Computed values

## Ge<sub>3</sub>Si<sub>3</sub>N<sub>8</sub> (R3), neutral missing germanium atom, 28-atom simulation cell
PBE+D3 results
cell spin magnetic moment: 4 μB
largest local spin magnetic moment μ<sub>spin</sub>: 0.727 μB

## MoWO<sub>6</sub> (P4cc), phosphorus-for-oxygen substitution (next to 1 W), site fraction 1/24
DFT (PBE) results
remark: doubtful: the moment doesn't fit the electron count, so bands are partly filled on this k-mesh
cell spin magnetic moment: 1.444 μB
largest local spin magnetic moment μ<sub>spin</sub>: 0.506 μB

## hexagonal diamond (carbon), neutral fluorine interstitial defect, 72-atom simulation cell
r2SCAN meta-GGA results
remark: doubtful: the moment doesn't fit the electron count, so bands are partly filled on this k-mesh
cell spin magnetic moment: 0.852 μB
largest local spin magnetic moment μ<sub>spin</sub>: 0.107 μB

## mullite-type Al<sub>4</sub>Bi<sub>2</sub>O<sub>9</sub>, neutral missing bismuth atom, 30-atom simulation cell
r2SCAN+rVV10 results
cell spin magnetic moment: 1.001 μB
largest local spin magnetic moment μ<sub>spin</sub>: 0.483 μB

## AlFeLa<sub>2</sub>O<sub>6</sub> (R-3), neutral missing aluminum atom, 40-atom simulation cell
r2SCAN+rVV10 results
remark: not the ground state
cell spin magnetic moment: 17 μB
largest local spin magnetic moment μ<sub>spin</sub>: 3.938 μB

## BaSrZr2O6 (I-42m), N substituting for O (site 1 of 2), 8.33% N
AM05 results
cell spin magnetic moment: 1 μB
largest local spin magnetic moment μ<sub>spin</sub>: 0.636 μB

## potassium bromide (KBr) (Pm-3m), selenium-for-bromine substitution, site fraction 1/16
DFT-LDA results
cell spin magnetic moment: 1 μB
largest local spin magnetic moment μ<sub>spin</sub>: 0.817 μB

## BST50 (BaSrTi<sub>2</sub>O<sub>6</sub>) (R3m), neutral missing titanium atom (site 2 of 2), 30-atom simulation cell
DFT (PBE) results
remark: doubtful
cell spin magnetic moment: 4 μB